Computed values

formula & space group & system & theory & result \\
\hline
Ni$_2$Al$_3$ & P$\bar{3}$m1, #164 & freestanding NW (wire axis ∥ [2$\bar{1}$$\bar{1}$0], D = 0.66 nm), 10-atom Al$_6$Ni$_4$ repeat unit & DFT-r2SCAN & share of the bulk's bonds lost in the ideal cut (bonds of up to 2.91 Å) 34 %; share of undercoordinated atoms in the ideal cut 90 % \\
Cu$_2$Al$_3$ & P$\bar{3}$m1, #164 & freestanding NW (wire axis ∥ [2$\bar{1}$$\bar{1}$0], D = 0.56 nm), 7-atom Al$_4$Cu$_3$ repeat unit & DFT-r2SCAN & share of the bulk's bonds lost in the ideal cut (bonds of up to 3 Å) 39 %; share of undercoordinated atoms in the ideal cut 100 % \\
ditungsten nitride & I4$_1$/amd, #141 & freestanding NW (wire axis ∥ [100], D = 0.46 nm), 6-atom W$_4$N$_2$ repeat unit & DFT-r2SCAN & share of the bulk's bonds lost in the ideal cut (bonds of up to 2.53 Å) 33 %; share of undercoordinated atoms in the ideal cut 67 % \\
Pd$_2$Al$_3$ & P$\bar{3}$m1, #164 & freestanding NW (wire axis ∥ [10$\bar{1}$0], D = 1.03 nm), 38-atom Al$_{22}$Pd$_{16}$ repeat unit & DFT-r2SCAN & share of the bulk's bonds lost in the ideal cut (bonds of up to 3.08 Å) 23 %; share of undercoordinated atoms in the ideal cut 74 % \\